{"formula": "Sc3CoIn", "sg": "P63/mmc", "xc": "MS2", "remark": "doubtful: it includes the strain energy of another functional's geometry", "ΔEf [eV atom⁻¹]": -0.3}
{"formula": "Ag4CuAuBi2Te8", "sg": "I-4m2, tetragonal", "xc": "LAK", "remark": "doubtful: it includes the strain energy of another functional's geometry", "ΔEf [eV atom⁻¹]": 0.1}
{"formula": "ZnSnAs2", "sg": "Amm2, orthorhombic", "experimental value": "ZnSnAs2 (I-42d): formation enthalpy -58.6 kJ/mol", "xc": "mBEEF", "remark": "doubtful: it includes the strain energy of another functional's geometry", "ΔEf [eV atom⁻¹]": -0.2}
{"formula": "RhNi2Pt2", "sg": "C2/m, monoclinic", "xc": "DFT (PBEsol)", "ΔEf [eV atom⁻¹]": 0.0}
{"formula": "Sr2ZrNbO6", "sg": "C2/m, monoclinic", "xc": "SevenNet-0 (machine-learned potential)", "ΔEf [eV atom⁻¹]": -3.0}
{"formula": "MgBi", "sg": "P6_3/mmc, hexagonal", "xc": "PET-MAD-S 1.6 (machine-learned potential)", "ΔEf [eV atom⁻¹]": -0.2}
{"formula": "Ti6Ga2Se", "sg": "Fm-3m, cubic", "xc": "MACE-MPA-0 (machine-learned potential)", "ΔEf [eV atom⁻¹]": -0.3}
{"formula": "Ca4BiTe2Br", "sg": "Cccm", "xc": "hybrid DFT (HSE06)", "ΔEf [eV atom⁻¹]": -1.6}
{"formula": "La6C2SnSb", "sg": "Fm-3m, cubic", "xc": "LAK", "remark": "doubtful: it includes the strain energy of another functional's geometry", "ΔEf [eV atom⁻¹]": -0.6}
{"formula": "NaLa2TlSe3S", "sg": "P1, triclinic", "xc": "DFT (r2SCAN)", "ΔEf [eV atom⁻¹]": -1.9}
{"formula": "Y4LaSb5", "sg": "I4/m", "xc": "MACE-MPA-0 (machine-learned potential)", "ΔEf [eV atom⁻¹]": -1.2}
{"formula": "Mn2Rh3Ge", "sg": "P6_3/mmc, hexagonal", "xc": "DFT (r2SCAN)", "remark": "not the ground state", "ΔEf [eV atom⁻¹]": -0.3}
{"formula": "SbIn3Se6", "sg": "P2_1/m, monoclinic", "xc": "DFT (r2SCAN)", "ΔEf [eV atom⁻¹]": -0.6}
{"formula": "CuMn2Se4", "sg": "C2/m", "xc": "MACE-MPA-0 (machine-learned potential)", "ΔEf [eV atom⁻¹]": -0.4}
{"formula": "Rh2CuAl3", "sg": "P4/mmm, tetragonal", "xc": "hybrid DFT (HSE06)", "remark": "doubtful: it includes the strain energy of another functional's geometry", "ΔEf [eV atom⁻¹]": -1.0}
{"formula": "Y4AlP5", "sg": "I4/m, tetragonal", "xc": "hybrid DFT (HSE06)", "remark": "doubtful: it includes the strain energy of another functional's geometry", "ΔEf [eV atom⁻¹]": -1.4}
{"formula": "CrRh4RuAl2", "sg": "P4/mmm, tetragonal", "xc": "DFT-LDA", "ΔEf [eV atom⁻¹]": -0.4}
{"formula": "Au2HgSiSeTe3", "sg": "P1", "xc": "DFT-LDA", "remark": "doubtful: it includes the strain energy of another functional's geometry", "ΔEf [eV atom⁻¹]": 0.0}
{"formula": "SrZnC2O6", "sg": "R-3, rhombohedral", "xc": "PBEsol+D3", "ΔEf [eV atom⁻¹]": -2.1}
{"formula": "CaAl2P2", "sg": "R-3m", "xc": "PET-OMAD-S (machine-learned potential)", "ΔEf [eV atom⁻¹]": -0.8}
{"formula": "CrPb", "sg": "P2_1, monoclinic", "xc": "DFT (r2SCAN)", "ΔEf [eV atom⁻¹]": 0.3}
{"formula": "TiCu3Al8", "sg": "C222", "xc": "hybrid DFT (HSE06)", "remark": "doubtful: it includes the strain energy of another functional's geometry", "ΔEf [eV atom⁻¹]": 0.0}
{"formula": "Mg4Nb2S9", "sg": "P63/m", "xc": "hybrid DFT (HSE06)", "ΔEf [eV atom⁻¹]": -1.2}
{"formula": "Mo4Pt5Pd", "sg": "P4/mmm", "xc": "DFT-LDA", "remark": "doubtful: it includes the strain energy of another functional's geometry", "ΔEf [eV atom⁻¹]": -0.3}